Calculated properties

* Pb6SSe5 (P2/m), In substituting for Pb (site 2 of 4), 8.33% In: GGA-PBE calculated energy separation between the highest filled and lowest empty states 0.000 eV
* WMo3S4Te4 (P3m1), rhenium dopant on a molybdenum site (Re_Mo) (site 1 of 3), 1 in 9: r2SCAN+rVV10 (remark: doubtful: the moment doesn't fit the electron count, so bands are partly filled on this k-mesh) calculated energy separation between the highest filled and lowest empty states 0.000 eV